First-principles data

Formula; Space group; Case; Theory; Result
TiNbN2; P3m1; -; DFT-r2SCAN; "N(E) within ~0.2 eV of EF 0.653 states/eV per atom; Fermi-surface average of vF 3.030 10⁵ m/s"
MnP-type NiSi; -; ε_biax = +3% in the (001) plane, all other strains zero; DFT-PBEsol; "N(E) within ~0.2 eV of EF 0.263 states/eV per atom; E(ε) − E(0) 28.37 meV atom⁻¹; average in-plane normal stress (+ tensile, − compressive) 11.72 GPa"